Calculated properties

PbGe2SiO8 [Cmmm], at the lattice parameters of SnGe2SiO8
functional: HSE06@PBE
computed band gap: 3.05 eV

8H-ZnS [P6_3mc]
functional: PBEsol+D3(BJ)
computed band gap: 2.22 eV
observed: band gap 3.83 eV (8H)

AlSr3As3 [Cmce], -4.5% uniaxial strain parallel to [100]
functional: DFT-PBE
computed band gap: 0.96 eV

WSeTe [P-6m2]
functional: HSE06@PBE
computed band gap: 1.14 eV

WNbO5 [I4mm]
functional: DFT (r2SCAN)
computed band gap: 0.00 eV

HfMoW2Si5 [Cm]
functional: DFT-PBEsol
computed band gap: 0.00 eV

Li4CaMgSi2 [R3m], +2% biaxial strain in the (0001) plane
functional: PBEsol+D3
remark: doubtful: the gap is so narrow that the bands may be crossed or inverted
computed band gap: 0.14 eV

8H-SiC [P6_3mc], (10-10) plane strained biaxially by +1.6%, remaining dimensions unchanged
functional: DFT-PBEsol
computed band gap: 1.51 eV
observed: unstrained SiC (8H, P63mc): band gap 2.86 eV (indirect, exciton gap)